Calculated properties

[LDA] Zr3MoCo2Cu2 (P4mm) (remark: doubtful: it includes the strain energy of another functional's geometry): formation energy per atom = -0.04 eV per atom
[HSE06+D3] C10H10Cl2HgN6O2 (P-1), at 0.5 GPa: theoretical E_gap = 3.78 eV